DFT results

Compound, Method, Remark, Result
BeTe(001)/CoSi interface, r2SCAN with HSE06 band edges, this method failed a lab check: a barrier's change between two contacts on one III–V crystal; this method failed a lab check: a barrier's change between two nitrides or other such compounds on Si or Ge, electron injection barrier 2.09 eV; hole injection barrier 0.32 eV
hexagonal Er(0001)/cubic InP(110) Schottky contact, r2SCAN+rVV10 with HSE06 band edges, this method failed a lab check: a barrier's change between two metals on one substrate; 4f levels left out, electron injection barrier 0.18 eV; hole injection barrier 1.20 eV
AlAs(001)/RhPb2 interface, r2SCAN with HSE06 band edges, this method failed its lab check, electron injection barrier 0.85 eV; hole injection barrier 1.14 eV
GaN(000-1)/ZrCo2 interface, r2SCAN with HSE06 band edges, this method failed its lab check, electron injection barrier 0.45 eV; hole injection barrier 2.70 eV
c-BN(110)/LaRu2 interface, r2SCAN with HSE06 band edges, this method failed its lab check, electron injection barrier 2.14 eV; hole injection barrier 3.64 eV
B-type pentoxide-type Ta2O5(111)/Pd(111) interface, r2SCAN+rVV10 with HSE06 band edges, -, electron injection barrier 1.72 eV
monolayer GaTe on NbC(100), r2SCAN+rVV10 with HSE06 band edges, "this method failed a lab check: a barrier's change between two contacts, against spectra", electron injection barrier 0.319 eV; hole injection barrier 1.804 eV
Cmce Ga(001) on Cmcm CaSO4(001), r2SCAN+rVV10 with HSE06 band edges, this method failed a lab check: a barrier's change between two metals on one substrate, electron injection barrier 3.60 eV; hole injection barrier 4.62 eV
Ga2AsSb(110)/Mo2C interface, r2SCAN with HSE06 band edges, this method failed a lab check: a barrier's change between two contacts on one III–V crystal; this method failed a lab check: a barrier's change between two nitrides or other such compounds on Si or Ge, electron injection barrier 0.06 eV; hole injection barrier 0.35 eV
orthorhombic Mo2C(010)/hexagonal Na3Sb(10-10) Schottky contact, r2SCAN+rVV10 with HSE06 band edges, this method failed a lab check: a barrier's change between two metals on one substrate, electron injection barrier -0.40 eV; hole injection barrier 1.29 eV
tetragonal W2B(101)/monoclinic In2Si2O7(010) Schottky contact, r2SCAN+rVV10 with HSE06 band edges, this method failed a lab check: a barrier's change between two metals on one substrate, electron injection barrier 1.09 eV; hole injection barrier 3.69 eV
wurtzite-type AlN(11−20)/Mo(110) interface, r2SCAN+rVV10 with HSE06 band edges, -, electron injection barrier 2.58 eV